{"compound": "orthorhombic ScBiO3", "space_group": "Pnma, No. 62", "method": "DFT-r2SCAN", "hole polaron mass [m_e]": 7.6}
{"compound": "rock-salt SnTe", "space_group": "Fm-3m, No. 225", "method": "MS2", "remark": "without LO-TO splitting", "highest zone-center phonon [cm-1]": 29, "expt.": "zone-centre TO phonon 3.2 meV (rock salt, 4 K)"}
{"compound": "orthorhombic In2Te2S", "space_group": "Imm2, No. 44", "method": "r2SCAN+rVV10 and r2SCAN", "hole polaron binding [meV]": 20, "hole polaron mass [m_e]": 0.65}
{"compound": "triclinic Fe(NO3)3·5H2O", "space_group": "P-1, No. 2", "method": "r2SCAN with spin–orbit coupling", "magnetic anisotropy constant [MJ/m³]": 0.023, "magnetic anisotropy energy [meV per magnetic atom]": 0.036}
{"compound": "Co/AlGaN2(0001) Schottky contact", "method": "DFT-r2SCAN", "interface energy [J/m²]": 2.25}
{"compound": "orthorhombic Ga2Zn6Au", "space_group": "Immm, No. 71", "system": "197Au nuclear gamma resonance (NGR) spectrum", "method": "DFT-r2SCAN", "quadrupole splitting (Au) [mm/s]": -0.64, "field gradient Vzz (Au) [×10²¹ V/m²]": -5.56, "field gradient's asymmetry (Au)": 0.71}
{"compound": "monoclinic MnTlNa2O4", "space_group": "P2/m, No. 10", "method": "r2SCAN with spin–orbit coupling", "orbital moments (spins along [0.97 0 1], Mn) [μB]": -0.019, "orbital moments (spins along b, Mn) [μB]": -0.016}
{"compound": "InAlN (In content 31.25%)/AlGaN (Al content 62.5%) on GaN(0001)", "method": "HSE06 with spin–orbit coupling", "remark": "this method failed a lab check: barrier for holes", "hole barrier from the first layer into the second [eV]": 0.136}
{"compound": "trigonal ZnO", "space_group": "P3m1, No. 156", "method": "DFT-r2SCAN", "rms displacement along one axis at 0 K (Zn) [Å]": 0.043, "rms displacement along one axis at 0 K (O) [Å]": 0.054}
{"compound": "orthorhombic BiGaAu2", "space_group": "Pmmn, No. 59", "method": "DFT-r2SCAN", "field gradient Vzz (Au) [×10²¹ V/m²]": -18.1, "field gradient's asymmetry (Au)": 0.19, "quadrupole coupling size (Au) [MHz]": 239, "highest NQR line (Au) [MHz]": 120}
{"compound": "Bi2Al4O9", "space_group": "Pbam", "system": "Bi on Al's site, site 4e at 0 0 0.26, in the growth that favours it most", "method": "r2SCAN with HSE06 band edges", "remark": "further charges may be stable", "formation energy with Fermi level at valence band top (charge +2) [eV]": -0.96, "formation energy with Fermi level at valence band top (charge +1) [eV]": 1.09}
{"compound": "orthorhombic CdAuYb", "space_group": "Pnma, No. 62", "system": "197Au nuclear gamma resonance (NGR) spectrum", "method": "DFT-r2SCAN", "quadrupole splitting (Au) [mm/s]": 2.33, "field gradient Vzz (Au) [×10²¹ V/m²]": 19.6, "field gradient's asymmetry (Au)": 0.88}